First-principles data

1. CuZn<sub>2</sub>P<sub>2</sub>O<sub>8</sub>(001) surface in P-1, 6.1-Å-thick slab: vdW-DF-C09 ionization potential (IP) 7.23 eV
2. Al2Si2P3Br3 in P31m, sheet, 4 layers: mTASK (remark: doubtful) ionization potential (IP) 6.52 eV
3. Ag<sub>2</sub>CdSiSeTe<sub>3</sub>(010) surface in Cm, 8.8-Å-thick slab: DFT (r2SCAN) ionization potential (IP) 5.53 eV
4. CdHg<sub>2</sub>SeTe<sub>2</sub>(100) surface in Cmc2<sub>1</sub>, 13.5-Å-thick slab: hybrid DFT (HSE06) ionization potential (IP) 5.71 eV